With HISS, we obtain for an interstitial H2 molecule in amorphous InGaZnO4 of low density (4.75 g/cm³) (mean over sites beside voids, Fermi level at the conduction band minimum, against H2 gas) (remark: a learned potential made the glass; not checked against measurements) a formation energy E_f of the intact H₂ molecule with charge 0 of -0.10 eV. Calculations on the N_O defect in a-In-Ga-O (In/Ga = 1/1) (at an O site originally bonded to Ga at 1.82 Å, In at 2.03 Å, Ga at 2.11 Å, Fermi level at the conduction band minimum, against ½N2 and ½O2) with HSE (remark: a learned potential made the glass; not checked against measurements, and a related check on crystals missed; one site in one model; includes a lasting rearrangement of the glass) yield an E^f (q = -1) of 3.62 eV. With optB88-vdW//rev-vdW-DF2, we obtain for SiH₃ on Si-precovered Mo(110) (10.7 Si/nm²) (1.12 nm² cell) (remark: the same calculation in rev-vdW-DF2 missed its lab check on clean surfaces) a formation energy ΔE_f with respect to gaseous SiH₄ and H₂ of -0.77 eV and a ΔΔE_ads vs. clean surface (positive = weaker binding) of 1.18 eV. Calculations on Co(C₂H₅)Cl on the (0001) surface of cobalt with rev-vdW-DF2 (remark: this method missed its lab check) yield an energy of formation from Co(s), CH₄(g), HCl(g) and H₂(g) of 0.49 eV. With rev-vdW-DF2, we obtain for BO adsorbed on Ni/Si-terminated NiSi(111) (remark: this method missed its lab check) a ΔE_f (vs. BH₃(g), H₂O(g), H₂(g)) of -2.25 eV. Calculations on N on O's site in amorphous In-Ga-Zn oxide (In:Ga:Zn = 4:2:3) (at an O site originally bonded to Ga at 1.83 Å, Zn at 2.03 Å, In at 2.18 Å, Fermi level at the conduction band minimum, against ½N2 and ½O2) with HSE (remark: a learned potential made the glass; not checked against measurements, and a related check on crystals missed; a single hole may be bound too weakly; one site in one model) yield an E^f (q = 0) of 4.40 eV. Calculations on interstitial H near the interface of Al2O3 on As-terminated In0.5Ga0.5As(001) (1.2 Å into the In0.5Ga0.5As from interface 2, the lower As-terminated (001) face of In0.5Ga0.5As against Al2O3, bonded to 1 As at charge +1, bonded to 1 As at charge -1, Fermi level at the VBM of In0.5Ga0.5As, against H2 molecules) with HISS (remark: one site in one model; not checked against measurements) yield a defect formation energy E_f for q = +1 of -0.94 eV and a defect formation energy E_f for q = 0 of 0.22 eV. Calculations on Cl on O's site in amorphous In-Ga-Zn oxide (In:Ga:Zn = 2:1:2) (at an O site originally bonded to Zn at 1.98 Å, In at 2.08 Å, In at 2.09 Å, Fermi level at the conduction band minimum, against ½Cl2 and ½O2) with HISS (remark: a learned potential made the glass; not checked against measurements; one site in one model) yield an E^f (q = +1) of 1.61 eV. With r²SCAN, we obtain for V_O near the Si₄O₅N₂/Si(001) interface (0.4 Å into the amorphous Si4O5N2 from interface 2, at a site bonded to 2 Si, Fermi level at the VBM of Si, against O2 molecules) (remark: one site in one model; not checked against measurements) a defect formation energy E_f for q = 0 of 5.02 eV. Calculations on (N₂)_i in a-InZnO (In:Zn = 1:5) (at a site beside a void where it rests at charge 0 as an N2 molecule, with N bonded to no metal, and N bonded to Zn at 2.21 Å, Fermi level at the conduction band minimum, against N2 gas) with r²SCAN (remark: a learned potential made the glass; not checked against measurements; without dispersion; one site in one model) yield an E^f (q = 0) of 1.22 eV. Calculations on a single F-for-O substitution in an amorphous oxide with cation composition In:Ga:Zn = 10:1:1 (at an O site originally bonded to In at 2.11 Å, In at 2.18 Å, In at 2.20 Å, In at 2.44 Å, Fermi level at the conduction band minimum, against ½F2 and ½O2) with HISS (remark: a learned potential made the glass; not checked against measurements; one site in one model) yield an E^f (q = +1) of -1.37 eV. With r²SCAN+rVV10//rev-vdW-DF2, we obtain for adsorbed SiBrI₂ on silicon-terminated MoSi₂(101̄1) (hexagonal polymorph) (remark: the same calculation in rev-vdW-DF2 missed its lab check; the surface itself rearranges) a formation energy ΔE_f with respect to gaseous HBr, SiH₄, HI and H₂ of -3.54 eV.